A surface W atom (bonded to 10 W, and to 2 C of the adsorbate; level with the adsorbate-free surface's top heavy atom) beside the adsorbed product of the step W(CO)5* → W(CO)4* + CO* (earlier: W(CO)6 dissociates at its bond to CO) on bare (110)-oriented tungsten surface (at a coverage of 0.88/nm²) was studied in r2SCAN+rVV10 (remark: the product may have lower forms), where its minimum bond distance r_min(W–W) equals 2.67 Å, its upper end of the W–W bond-length range equals 3.30 Å, its minimum W–C bond distance to the adsorbed species equals 2.12 Å and its maximum W–C bond distance to the adsorbate equals 2.45 Å.